Computed values

gas-phase reaction TaCl4(OSiH3) → TaCl3(OSiH3) + Cl; PBE0-D3(BJ); bond dissociation enthalpy at 298 K: 375.2 kJ/mol; reaction entropy at 298 K and 1 bar: 147 J/(mol K)
gas-phase reaction ZnMe(OiPr) → ZnMe + OiPr; ωB97M-V//PBE0-D3(BJ) (remark: not checked against measurements); bond dissociation enthalpy at 298 K: 369.2 kJ/mol; Gibbs energy of reaction at 298 K and 1 bar: 322 kJ/mol; Gibbs energy of reaction at 500 K and 1 bar: 287 kJ/mol; Gibbs energy of reaction at 700 K and 1 bar: 253 kJ/mol
gas-phase reaction Nb(NtBu)(OMe)3 → Nb(NtBu)(OMe)2 + OMe; ωB97M(2)//PBE0-D3(BJ) (remark: not checked against measurements); bond dissociation enthalpy at 298 K: 443.5 kJ/mol
gas-phase reaction ZnPh2 → ZnPh + Ph; PBE0-D3(BJ) (remark: not checked against measurements); bond dissociation enthalpy at 298 K: 334.2 kJ/mol; reaction entropy at 298 K and 1 bar: 186 J/(mol K)
gas-phase reaction GaCl2(NHEt) → GaCl2 + NHEt; PBE0-D3(BJ) (remark: not checked against measurements); bond dissociation enthalpy at 298 K: 319.8 kJ/mol; reaction entropy at 298 K and 1 bar: 174 J/(mol K)
gas-phase reaction Ti(NCO)(NMe2)3 → Ti(NMe2)3 + NCO; ωB97M-V//PBE0-D3(BJ) (remark: not checked against measurements; unsure, as CCSD(T) disagrees); bond dissociation enthalpy at 298 K: 466.1 kJ/mol; Gibbs energy of reaction at 298 K and 1 bar: 416 kJ/mol; Gibbs energy of reaction at 500 K and 1 bar: 380 kJ/mol; Gibbs energy of reaction at 700 K and 1 bar: 344 kJ/mol
gas-phase reaction W(O)H4 → W(O)H3 + H; r²SCAN-D4//PBE0-D3(BJ) (remark: not checked against measurements); bond dissociation enthalpy at 298 K: 269.0 kJ/mol
gas-phase reaction Ni(dmp)2 → Ni(dmp) + dmp, dmp: 3-dimethylaminopropyl; ωB97M(2)//PBE0-D3(BJ) (remark: not checked against measurements; far from the other functionals); bond dissociation enthalpy at 298 K: 371.3 kJ/mol